With PET-OMat-S (machine-learned potential), we obtain for TiBi2AlO6 (#148) ((0001) in-plane biaxial strain of -1.2%) an energy relative to the unstrained structure of 2.998 meV/atom and a mean in-plane stress σ∥ (positive = tensile) of -3.215 GPa.
With PET-OMat-S (machine-learned potential), we obtain for TlScTi2S6 (#25) a formation energy per atom of -1.16 eV per atom.
Calculations on BiSbSe3 (#12) with PBE+D3(BJ) yield a ρ_calc of 7.085 g/cm^3, an average nearest-neighbor distance of 2.715 Å, an a-axis length of 14.58 Å, a lattice parameter b of 3.995 Å, a unit-cell edge length c of 9.158 Å and a lattice angle β of the conventional cell of 93.70 degrees.
With SevenNet-0 (machine-learned potential), we obtain for Mg5Cd2O7 (C2/m) (remark: without LO-TO splitting) a highest phonon wavenumber at q = 0 (without LO–TO splitting) of 548 1/cm.
Calculations on MgZnO2 (P3m1) (-1% biaxial strain in the (10-10) plane) with CHGNet 0.3.0 (machine-learned potential) yield an energy relative to the unstrained structure of 1.703 meV/atom and a mean in-plane stress σ∥ (positive = tensile) of -2.756 GPa.
Calculations on TbCoPb (Pmc21) with PBE yield a volume of 21.6 Å³ per atom.
With LDA, we obtain for CrGa4 (#229) a formation energy per atom of -0.16 eV per atom.
With PBEsol, we obtain for ScInO3 (#161) ((0001) in-plane biaxial strain of +1.2%) a strain along the (0001) plane normal of -1.219 %.
With SevenNet-l3i5 (machine-learned potential), we obtain for NiAgCu4 (#6) a G_Hill of 35.74 GPa and an E_VRH of 98.47 GPa.
Calculations on Zr2SSe3 (#156) with PBE (remark: doubtful) yield a density of states within about 0.2 eV of the Fermi energy of 0.214 states/eV per atom.
Calculations on Fe9PtPd2 (#65) with LDA yield a density of states within about 0.4 eV of the Fermi energy of 1.405 states/eV per atom, a spin polarization around the Fermi energy of -13.97 % and a largest atomic spin magnetic moment of 2.468 μ_B.
Calculations on InAlO3 (#194) with PBE yield a volume of 11.3 Å³ per atom.
Calculations on a sheet of Zr4S5Se3 (+3.2% biaxial strain in its plane) with r2SCAN yield an ionisation energy of 6.49 eV.
Calculations on Cu2InScO4 (#10) with PBEsol yield a G_Hill of 38.82 GPa, an E_VRH of 106.6 GPa, a Poisson's ratio (Voigt–Reuss–Hill average) of 0.373, a polycrystalline longitudinal sound velocity of 5.886 km s⁻¹ and a S-wave velocity of the polycrystalline material of 2.652 km s⁻¹.
With RPBE, we obtain for a 2D form of HfZrSe3Te (remark: doubtful) a density of states within about 0.2 eV of the Fermi energy of 0.128 states/eV per atom.
With PET-OMat-S (machine-learned potential), we obtain for Cs2HfMgBr6 (#164) a min. optical phonon freq. at Γ (imag. as negative) of -42.53 1/cm.